Simulation summary

## Nb₅Si in Cmmm, no. 65
r2SCAN results
bulk resistivity times mean free path along the axis where the product is largest: 16.5 ×10⁻¹⁶ Ω m²

## BaAu in Pnma
r2SCAN results
D(EF): 0.64 per eV per atom

## K₃Fe(SO₄)₃ in R3̄, no. 148
r2SCAN+U results
mean atoms-in-molecules (AIM) basin volume for K: 20.5 Å³
mean atoms-in-molecules (AIM) basin volume for Fe: 7.6 Å³
mean atoms-in-molecules (AIM) basin volume for S: 3.6 Å³
mean atoms-in-molecules (AIM) basin volume for O: 16.6 Å³

## ZrCuGa in P6₃/mmc, no. 194
r2SCAN results
average interband dielectric loss factor ε″ over the 800–2500 nm band: 27

## NaAg₃O₂ in Ibam, no. 72
r2SCAN shifted to the HSE06 gap results
RI at 589 nm (along a): 2.48
refractive index nb at 589 nm: 2.55
refractive index n in the crystallographic c direction at λ = 589 nm: 2.65

## Sr4Mg3Al in P4/mmm
r2SCAN results
elastic modulus c11: 33.7 GPa
elastic modulus c12: 16.6 GPa
elastic modulus c13: 18.6 GPa
elastic modulus c33: 30.7 GPa
elastic modulus c44: 25.1 GPa
elastic modulus c66: 21.6 GPa

## ZnScAlO₄ in Imma, no. 74
r2SCAN results
volume per atom: 11 Å³ per atom

## In₁₂Sn₆Bi in R3̄m, no. 166
r2SCAN results
unscreened Drude plasma frequency ħω_p: 4.33 eV
smallest principal Drude plasma energy ħω_p: 4.22 eV
energy of the lowest plasmon mode: 11.83 eV
plasmonic quality factor −ε1/ε2 at 633 nm: 1.3
αs (opaque sample): 18 %
light transmittance τv of a 10 nm layer: 14 %